{"formula": "LuCoGa5", "sg": "P4/mmm", "xc": "DFT (r2SCAN)", "remark": "without LO-TO splitting", "highest Γ-point phonon frequency [cm^-1]": 264}
{"formula": "Nd3FeO6", "sg": "Cmc2_1", "xc": "r2SCAN+U and HSE06", "elastic constant C11 [GPa]": 221, "elastic constant C12 [GPa]": 82.2, "elastic constant C13 [GPa]": 91.4, "elastic constant C22 [GPa]": 216, "elastic constant C23 [GPa]": 91.7, "elastic constant C33 [GPa]": 264}
{"formula": "GaAlTe3", "sg": "Cc", "xc": "r2SCAN+rVV10", "d_NN(Al–Te) [angstrom]": 2.55, "d_NN(Ga–Te) [angstrom]": 2.57}
{"formula": "Zn(NH3)CO3", "sg": "Pna2_1", "xc": "r2SCAN+rVV10", "remark": "without LO-TO splitting", "highest Γ-point phonon frequency [cm^-1]": 3496}
{"formula": "MgCd2Se2S", "sg": "Cmc2_1", "xc": "r2SCAN+rVV10", "isochoric specific heat capacity (298 K) [J/g·K]": 0.319}
{"formula": "Sc3AlO6", "sg": "R-3", "case": "inner-shell 2p electrons of Sc atoms, reference: scandium, in space group 194", "xc": "DFT (r2SCAN)", "BE relative to the VBM [eV]": 398.35, "BE shift [eV]": 0.05, "initial-state contribution to the core-level shift [eV]": -2.70, "final-state contribution to the CLS [eV]": 2.75}
{"formula": "NdCrOSe2", "sg": "C2/m", "xc": "DFT (r2SCAN)", "remark": "without LO-TO splitting", "highest Γ-point phonon frequency [cm^-1]": 515}
{"formula": "Zn2Fe3CrO8", "sg": "R-3m", "case": "at 600 K", "xc": "r2SCAN+U", "median MFP of heat-carrying phonons [nm]": 80, "median group velocity v_g of the heat carriers [km/s]": 3.6, "κ-weighted median phonon relaxation time [ps]": 16}
{"formula": "MgP2", "sg": "Cmce", "case": "electrons", "xc": "r2SCAN + spin-orbit coupling", "absolute Seebeck coefficient S(T = 300 K) at doping level N = 1e+18 cm⁻³ [uV/K]": -294, "absolute Seebeck coefficient S(T = 300 K) at doping level N = 1e+19 cm⁻³ [uV/K]": -123, "absolute Seebeck coefficient S(T = 300 K) at doping level N = 1e+20 cm⁻³ [uV/K]": -52}
{"formula": "sodium trithiophosphate", "sg": "Cmc2_1", "xc": "hybrid DFT (HSE06)", "high-frequency dielectric constant ε_∞": 3.23, "refr. index": 1.80, "linear birefringence": 0.157, "optical reflectivity at photon energies below E_g": 0.081, "electronic polarisability [Å³ per formula unit]": 16.5}
{"formula": "BiGeF7", "sg": "P21", "xc": "DFT (r2SCAN)", "remark": "signs depend on the cell's orientation", "Pockels tensor component r12 [pm/V]": -1.91, "Pockels tensor component r22 [pm/V]": -1.68, "Pockels tensor component r61 [pm/V]": -1.45, "Pockels tensor component r43 [pm/V]": -1.03, "Pockels tensor component r32 [pm/V]": -0.41, "Pockels tensor component r63 [pm/V]": -0.26}
{"formula": "Rb2LuScS4", "sg": "P-3m1", "case": "T = 300 K", "xc": "r2SCAN+rVV10", "cubic anharmonic force as a percentage of the harmonic force at classical thermal displacements": 19, "percent 4-phonon contribution to τ⁻¹ of heat-carrying phonons": 8, "percentage contribution of tunneling to thermal conductivity": 2}